First-principles data

Calculations on the band of the symmetric C-H stretch of CH3 bonded to Si (2 modes per cell) at the reacting site after the step O-H* + SiMe3(OMe) → O-SiMe2(OMe)* + CH4 on SiO2 (amorphous, surface OH: 4.1 nm⁻²) (1.5 nm² per periodic cell) with PBEsol (remark: such values missed their lab check in r2SCAN+rVV10; one small patch, and a learned potential made the glass; the product may have lower forms) yield an intensity-weighted centroid of the harmonic frequencies of 2951 cm-1.